First-principles data

- CaZnHf$_2$O$_4$F$_4$ (space group Cm): SevenNet-0 (machine-learned potential) (remark: doubtful: the cell and its end members may not have kept one structure) energy of mixing from CaHfO2F2 and ZnHfO2F2 in the R3m structure -16.63 meV/atom